Calculated properties

V2In [I4/mmm, No. 139], (110) slab, 4.5 Å film by HSE06 → mean density of states in a window of roughly ±0.2 eV centred on EF 0.725 states/eV per atom
PdTl2 [I4/mcm, No. 140], (101) slab, 10.9 Å film by r2SCAN+SOC (remark: doubtful) → mean density of states in a window of roughly ±0.2 eV centred on EF 0.484 states/eV per atom
SbTeCl [P3m1, No. 156], free-standing 2D crystal, 2 layers by LDA+SOC → theoretical bandgap energy 0.30 eV
Ir2Cu3 [R-3m, No. 166], (10-11) slab, 4.6 Å film by HISS → theoretical bandgap energy 0.00 eV
HfZr2S6 [R-3], sheet, 1 layer by optB88-vdW → electron affinity 5.47 eV
CaLaPd4Ge2 [P-6m2, No. 187] by r²SCAN → mean density of states in a window of roughly ±0.4 eV centred on EF 0.533 states/eV per atom
Mg4In2N [I41/amd, No. 141] by r²SCAN → mean density of states in a window of roughly ±0.4 eV centred on EF 0.149 states/eV per atom
GaAl4P2As3 [R3m, No. 160], (11-20) slab, 7.9 Å film by HSE06 → theoretical bandgap energy 1.85 eV
CoAu2CuSn4 [P3m1, No. 156], point defect V_Au^{0} (next to 1 Au, 1 Cu and 6 Sn), 32-atom cell, from the pure elements by HSE06 (remark: doubtful: it includes the strain energy of another functional's geometry) → formation energy 0.80 eV
Ti5P3 [P63/mcm, No. 193], point defect V_P^{0}, 32-atom cell, P-rich by r2SCAN+D3(BJ)-ATM → formation energy 4.36 eV
NbMoS2Se2, point defect As_S (next to 1 Mo and 2 Nb) in a sheet, 1 in 12 by PBEsol (remark: doubtful) → E_vac − EF 5.47 eV
NiCu6Zn [P4/mmm, No. 123], point defect Li_Cu (site 1 of 2), 1 in 24 by r²SCAN → mean density of states in a window of roughly ±0.4 eV centred on EF 0.344 states/eV per atom
CaFe4Sb12 [Im-3], neutral Sb vacancy, 34-atom cell by r2SCAN+rVV10 → mean density of states in a window of roughly ±0.4 eV centred on EF 0.448 states/eV per atom, DOS spin polarization near EF -49.14 %, net spin magnetization integrated over the cell 8.463 Bohr magnetons, max. atomic spin moment ms 2.458 Bohr magnetons
Bi2Ti2O7 [C2/m], (110) surface, 5.6 Å film by vdW-DF3-opt2 → ionisation energy 6.96 eV
In4N2AsSb [Pmm2], S substituting for As, 1 in 4 by PBEsol → mean density of states in a window of roughly ±0.4 eV centred on EF 0.245 states/eV per atom
MgScGa [P63/mmc, No. 194] by MACE-MPA-0 (machine-learned potential) → incompressibility 64 GPa
HfNi2Si2 [I4/mmm], La substituting for Hf, 1 in 5 by LDA (remark: doubtful: it includes the strain energy of another functional's geometry) → energy of substitution 0.68 eV
BeCd3Te4 [P-43m, No. 215], point defect Au_Be, 1 in 4 by HSE06 → theoretical largest energy gap near the Fermi level 1.645 eV, theoretical energy of the lowest unoccupied state relative to the highest occupied state 0.000 eV
B1 zirconium(III) nitride, point defect Ru_Zr, 6.25% Ru by rev-vdW-DF2 → mean density of states in a window of roughly ±0.4 eV centred on EF 0.384 states/eV per atom
MgCdTe2 [Pmc21], (110) surface, 15.8 Å film by r2SCAN+D4 → electron affinity 3.56 eV
IrBiS [Pca21, No. 29], (100) slab, 9.2 Å film by PBEsol → specific surface energy 1.05 J/m^2
Ru3Co2 [P-3m1, No. 164], (10-10) slab, 9.1 Å film by MACE-MPA-0 (machine-learned potential) → specific surface energy 2.40 J/m^2
SnZnSSe, point defect Br_Se in a sheet, 25% Br by HISS (remark: doubtful) → electron affinity 4.90 eV
KAg3ZrSeS3 [R3m, No. 160] by HSE06 (remark: doubtful: the cell and its end members may not have kept one structure) → ΔE_mix vs. P-43m KAg3ZrSe4 and P-43m KAg3ZrS4 -2.439 meV atom⁻¹
SrCa2Zn2 [Cmmm], (100) surface, 8.8 Å film by r2SCAN+SOC → theoretical bandgap energy 0.00 eV
Cd4SSe3 [Amm2, No. 38], point defect V_Cd^{0} (next to 2 S and 2 Se), 32-atom cell, from the pure elements by r²SCAN → formation energy 4.09 eV
CdSnP2 [P-4m2] by MS-PBEl → theoretical bandgap energy 0.20 eV; vs experimental value: CdSnP2 (chalcopyrite, I-42d): band gap 1.16 eV
TiTaNi2Al3Si [Pmm2, No. 25] by r²SCAN → mean Si–neighbor distance (12 nearest neighbors) 2.810 angstrom
CuAsSe2, (100) film, about 8 Å thick (on the ordered crystal's own axes), with P for the outermost As by MS0 → theoretical Eg^dir 0.676 eV
BaAgInP2 [C2/m, No. 12], (100) slab, 12.9 Å film by HSE12 → ionisation energy 3.96 eV
BaSi2 [P4332], Zr substituting for Ba, 1 in 8 by CAM-B3LYP → net spin magnetization integrated over the cell 2 Bohr magnetons, max. atomic spin moment ms 1.082 Bohr magnetons
LaRhAgGa2 [P4/nmm, No. 129], (100) slab, 6.5 Å film by HSE06 → theoretical bandgap energy 0.00 eV